crystal & system & theory & remark & initial-state Mg 2p binding-energy shift from the perfect crystal (mean over 2 atoms 1.5 Å from the defect's centre) [eV] & initial-state Mg 2p binding-energy shift from the perfect crystal (mean over 2 atoms 2.6 Å from the defect's centre, the lower in value of 2 sorts there) [eV] & initial-state Mg 2p binding-energy shift from the perfect crystal (mean over 2 atoms 2.6 Å from the defect's centre, the higher in value of 2 sorts there) [eV] & initial-state Mg 2p binding-energy shift from the perfect crystal (mean over 2 atoms 3.3 Å from the defect's centre) [eV] & initial-state Mg 2p binding-energy shift from the perfect crystal (mean over 2 atoms 3.4 Å from the defect's centre) [eV] \\
\hline
rock-salt MgO & N$_{O}$-F$_{O}$ associate, charge 0 & r2SCAN & such values missed their lab check, which had only other elements; the frozen core may make Mg's shifts 10 to 20% too large & -0.25 & -0.57 & 0.38 & -0.51 & 0.38 \\